{"compound": "MoC", "space_group": "P-6m2", "system": "brittle cleavage parallel to the (0001) crystallographic plane, WC-type, cleaved between atomic layers 1.41 Å apart to give Mo- and C-terminated surfaces", "method": "DFT (r2SCAN)", "cohesive stress at a rigid separation of 1.05 Å [GPa]": 64.4, "cohesive stress at a rigid separation of 1.4 Å [GPa]": 39.8, "cohesive stress at a rigid separation of 1.9 Å [GPa]": 17.6, "cohesive stress at a rigid separation of 2.6 Å [GPa]": 5.23, "cohesive stress at a rigid separation of 3.6 Å [GPa]": 1.04}
{"compound": "PbTe", "space_group": "Fm-3m", "system": "brittle cleavage parallel to the (111) crystallographic plane, fracture surfaces ending in Te and Pb layers respectively, originally 1.89 Å apart", "method": "DFT (r2SCAN)", "cohesive stress at a rigid separation of 1.05 Å [GPa]": 9.95, "cohesive stress at a rigid separation of 1.4 Å [GPa]": 8.89, "cohesive stress at a rigid separation of 1.9 Å [GPa]": 6.08, "cohesive stress at a rigid separation of 2.6 Å [GPa]": 2.92, "cohesive stress at a rigid separation of 3.6 Å [GPa]": 1.01}